Calculated properties

reactant adduct of the vapor-phase abstraction step RhCl₃ + SiH₃ → RhCl₂ + SiH₃Cl, spin doublet | ωB97X-D3(BJ) | Rh–Si bond length (additional bond between the reactants) 2.31 Å | Rh–Si Mayer BO (additional inter-reactant bond) 0.87 | Hirshfeld group charge Q of the atoms originating from the first reactant -0.07 e | net spin population (α − β) on the first reactant moiety 1.03
CH₃O on Mo(110) at an initial Cp coverage of 2.3 nm⁻², slab cell with a surface area of 1.75 nm² | optB88-vdW//rev-vdW-DF2 (remark: the same calculation in rev-vdW-DF2 missed its lab check on clean surfaces; the clean surface's cell may differ in width) | ΔE_ads relative to the clean surface (positive = weaker adsorption) 0.11 eV